Calculations on AcNi₂ (#191) with DFT (PBE) yield a density of 9.12 g/cc, a ΔE vs. competing phases of -42 meV per atom, an atomization energy per atom of 4.67 eV atom⁻¹ and a total density of states (TDOS) at EF of 1.28 per eV per atom.

Calculations on BaSeS (#9) with r2SCAN meta-GGA yield a density of 4.32 g/cc, a ΔE vs. competing phases of 18 meV per atom and an atomization energy per atom of 4.14 eV atom⁻¹.

With our DFT code (PBEsol), we obtain for Si: silicon with 1 F and 1 Sn added, and 3 Si removed, in charge state −1, structure 47fe9e an E − E_initial of -0.26 eV.

Calculations on Ba₅Ta₂O₁₀ (#5) (compare: mixture) with LDA against the same mixture yield an energy above the competing phase assemblage in the local-density approximation of -11 meV per atom.

With r2SCAN broken-symmetry total energies, we obtain for the NV defect in the −1 charge state with Ge in the cap position in zinc-blende SiC (1.3% ¹³C, 3.3% ²⁹Si) a triplet-to-singlet excitation energy of 0.18 eV.

With r2SCAN+rVV10, we obtain for a (101̄4) slab of CdI₂ (cadmium iodide) (#166) an E_surf of 0.2 J/m2.

With BEEF-vdW, we obtain for BiZr₂F₁₁ (#32) a ΔHf of -3.4 eV atom⁻¹.

Calculations on NbCo₂B (#63) with r2SCAN meta-GGA yield a maximum local magnetic moment of 1.32 μB, a magnetization of 0.00 T, an abs(P(EF)) of 0.0 % and a min(E_non-FM) − EFM of -56 meV per magnetic atom.

With r2SCAN+U ΔSCF, we obtain for KBr (potassium bromide) (#221) a Stokes shift of the Eu²⁺ emission of 0.13 eV and a depth of the Eu²⁺ 5d level below the conduction band minimum of 1.28 eV.

Calculations on a (001) slab of U₂V₂O₁₁ (uranyl divanadate) (#12) with r2SCAN+rVV10 yield an E_surf of 0.5 J/m2.

Calculations on MoAlB MAB phase (010) (#63) with r2SCAN+rVV10 yield a work function Φ of 3.2 eV.

Calculations on CaLaSi₂ (#59) with r2SCAN meta-GGA yield a density of 3.93 g/cc, a ΔE vs. competing phases of 16 meV per atom, an atomization energy per atom of 4.55 eV atom⁻¹ and a total density of states (TDOS) at EF of 0.50 per eV per atom.

Calculations on Ho₃Ir (111) (#62) with r2SCAN meta-GGA yield an E_surf of 1.2 J/m2.

Calculations on ScIn(AsO4)2 (P21/c) with r2SCAN meta-GGA yield a ΔHf of -2.0 eV atom⁻¹.

Calculations on CuGaSe₂:Zn ([Zn] = 10^15 cm⁻³, growth temperature 850 °C, anion share 1, Cu share 1) with VASP (PBEsol with hybrid band edges) yield an acceptor ionisation energy of 0.0408 eV, a compensating charge density (log10 of the value in cm⁻³) of 20.37 and a μ − μ_sat of -1.55 eV.

Calculations on SiO2: α-quartz with 2 N, 1 P and 1 H added, and 1 O and 1 Si removed, in charge state +1, structure 7c294f with r2SCAN meta-GGA yield an E − E_initial of -3.16 eV.